crystal	symmetry	theory	remark	result	measured
BaGeB2S6	P1	HSE	-	computed electronic band gap 3.57 eV	-
Ti4Ni4Ge7	I4/mmm	r²SCAN	-	shear modulus 86.5 GPa; E 220 GPa; ν 0.27; density ρ 7.41 g cm⁻³; bulk modulus of elasticity 160 GPa; universal anisotropy factor AU 0.07	-
triclinic B2 O5 Sn2	P1, triclinic	r²SCAN	-	m*_DOS (electrons) 1.4 m_e; effective density of states in the conduction band at 300 K 4.3e+19 cm^-3; CB1–CB2 separation 0.98 eV; mh* 5.5 m_e; DOS effective mass m*_DOS (holes) 8.7 m_e; effective density of states at the valence band edge at 300 K 6.4e+20 cm^-3	-
tetragonal La1 Mg4 Sr3	P4/mmm, tetragonal	r²SCAN	-	V/N 35.5 Å3/atom	-
trigonal Gd1 K3 Nb2 O8	P3̄m1, trigonal	r²SCAN	-	total magnetic moment per atom 0.50 μB per atom	-
monoclinic Al1 H2 O10 P3	P2₁/c, monoclinic	r2SCAN shifted to the HSE06 gap	-	direct absorption edge (α = 1 μm⁻¹) 8.82 eV; computed blueshift of the absorption onset from the bandgap 0.82 eV; direct absorption edge (α = 10 μm⁻¹) 9.82 eV; linear absorption coefficient (direct transitions, 589 nm) 0.00 per μm; ideal solar cell efficiency η (thickness L = 0.5 μm, direct absorption) 0.0 %	-
Y2Ni2In	P4/mbm	r²SCAN	-	V/N 19.9 Å3/atom	-
hexagonal Al3 Au2 Hf3 Rh1	P6̄2m, hexagonal	r²SCAN	-	dNN(Au–Al) 2.60 Å; dNN(Rh–Al) 2.60 Å; dNN(Hf–Rh) 2.75 Å	-
orthorhombic Ag1 Au1 Mg1	Cmcm, orthorhombic	r²SCAN	-	imaginary part of the interband dielectric function at 0.5 eV 43; imaginary part of the interband dielectric function at 0.75 eV 68; imaginary part of the interband dielectric function at 1 eV 52; imaginary part of the interband dielectric function at 1.25 eV 24; imaginary part of the interband dielectric function at 1.5 eV 14; imaginary part of the interband dielectric function at 2 eV 8.6	-
NiCo2O6	Cmce	r2SCAN+U+rVV10	elastically unstable	density ρ 5.06 g cm⁻³	-
tetragonal Ir1 Ni1 Sc1 Si2	I4̄m2, tetragonal	r²SCAN	-	dNN(Si–Si) 2.31 Å; dNN(Ir–Si) 2.33 Å; dNN(Ni–Si) 2.33 Å; dNN(Sc–Si) 2.96 Å	-
trigonal K3 O6 Rb1 Te2	P3̄, trigonal	r2SCAN with spin–orbit coupling	-	spin splitting of the valence band 0.00 meV; linear-in-k valence-band spin-splitting parameter 0.00 eV Å; conduction-band spin splitting 0.00 meV; conduction-band spin-splitting constant α 0.00 eV Å	-
BaSiSe3	P21/c	r2SCAN+rVV10	-	E_form -1.27 eV per atom	-
tetragonal Au1 Cu5 Pt2	I4/mmm, tetragonal	r²SCAN	-	single-crystal elastic constant C11 286 GPa; single-crystal elastic constant C12 119 GPa; single-crystal elastic constant C13 168 GPa; single-crystal elastic constant C33 211 GPa; single-crystal elastic constant C44 87.1 GPa; single-crystal elastic constant C66 49.7 GPa	-
orthorhombic Ga5 In1 Mg7	Imm2, orthorhombic	r²SCAN	-	real part of the relative permittivity at 633 nm -32; ε″(633 nm) 19	-
orthorhombic ordered Hf₀.₅Zr₀.₅Ga	Amm2, orthorhombic	r²SCAN	-	reflectance at 450 nm 40 %; reflectance at 550 nm 43 %; reflectance at 633 nm 47 %; reflectance at 650 nm 46 %	-
cubic Ga2 La3 Pd6	Im3̄m, cubic	r²SCAN	-	shear modulus 38.1 GPa; E 98.3 GPa; ν 0.29; density ρ 8.89 g cm⁻³; bulk modulus of elasticity 78.4 GPa; universal anisotropy factor AU 0.73	-
orthorhombic Ba1 La1 N1 O1	Pca2₁, orthorhombic	HSE	-	computed smallest direct gap 2.20 eV; computed band gap in the presence of spin-orbit coupling 2.08 eV	-
SrGaTeO5	C2/c	r²SCAN	-	D(EF) 0.084 per eV per atom	-
monoclinic Li4 O5 Se1	C2/c, monoclinic	r²SCAN	-	shear modulus 43.3 GPa; E 109 GPa; ν 0.26; density ρ 3.23 g cm⁻³; bulk modulus of elasticity 74.9 GPa; universal anisotropy factor AU 1.5	-
VWP2	P-3m1	r²SCAN	-	V/N 13.8 Å3/atom	-
monoclinic In3 Mg9 Sr1	C2/m, monoclinic	r²SCAN	-	CIE 1976 lightness 91; CIELAB a* 0.00; b* 0.00; chroma (C*ab) 1	-
Bi2NiAlO6	R3	r2SCAN+U	-	zz component of the Al electric-field-gradient tensor in its principal axis system 0.54 ×10²¹ V/m²; EFG asymmetry (Al) 0.07; absolute value of eQV_zz/h at the aluminum nucleus 1.92 MHz; highest NQR transition frequency for Al 0.576 MHz; zz component of the Ni electric-field-gradient tensor in its principal axis system 0.32 ×10²¹ V/m²; EFG asymmetry (Ni) 1	-
As	Pm-3m	r²SCAN	-	computed electronic band gap 0.00 eV	As (grey amorphous): band gap = 1.2 eV (300 K)